tetragonal Zn<sub>2</sub>FeV [I4/mmm] was studied in r2SCAN + spin-orbit coupling, where its net spin magnetization equals 0.21 T.
Within r2SCAN + spin-orbit coupling, HfCo4Ir [F-43m] is found to have a net spin magnetization of 1.10 T.
Within r2SCAN + spin-orbit coupling, CuV4S8 [F-43m] is found to have a net spin magnetization of 0.27 T.
Within r2SCAN + spin-orbit coupling, cubic Cr<sub>4</sub>AlAgTe<sub>8</sub> [F-43m] is found to have a net spin magnetization of 0.37 T.
tetragonal Mn<sub>4</sub>VTi<sub>5</sub> [P4/mmm] was studied in r2SCAN + spin-orbit coupling, where its net spin magnetization equals 0.19 T.
tetragonal Zn<sub>3</sub>Fe<sub>2</sub> [I4/mmm] was studied in r2SCAN + spin-orbit coupling, where its net spin magnetization equals 0.94 T.
tetragonal Al<sub>4</sub>Rh<sub>5</sub>Mn [P4/mmm] was studied in r2SCAN + spin-orbit coupling, where its net spin magnetization equals 0.41 T.
tetragonal GaMn [I4<sub>1</sub>/amd] was studied in r2SCAN + spin-orbit coupling, where its net spin magnetization equals 1.28 T. Experiment gives GaMn (L1_0, P4/mmm) a saturation magnetisation of 0.78 T.
Within r2SCAN + spin-orbit coupling, rhombohedral Ti<sub>3</sub>Mn<sub>3</sub>S<sub>8</sub> [R-3m] is found to have a net spin magnetization of 0.13 T.
Within r2SCAN + spin-orbit coupling, CrAsSe [P213] is found to have a net spin magnetization of 0.61 T.
Within r2SCAN + spin-orbit coupling, cubic PdFe<sub>4</sub>Hf [F-43m] is found to have a net spin magnetization of 1.34 T.
Within r2SCAN + spin-orbit coupling, VMnAs [Pnma] is found to have a net spin magnetization of 0.26 T.
rhombohedral V<sub>3</sub>PaO<sub>6</sub> [R3] was studied in r2SCAN + spin-orbit coupling, where its net spin magnetization equals 0.20 T.
Within r2SCAN + spin-orbit coupling, tetragonal RhCo<sub>2</sub>V [P4/mmm] is found to have a net spin magnetization of 0.44 T.
Within r2SCAN + spin-orbit coupling, tetragonal Ru<sub>2</sub>CoZr<sub>3</sub> [P4/mmm] is found to have a net spin magnetization of 0.13 T.
tetragonal Co<sub>2</sub>VTi [P4/mmm] was studied in r2SCAN + spin-orbit coupling, where its net spin magnetization equals 0.69 T.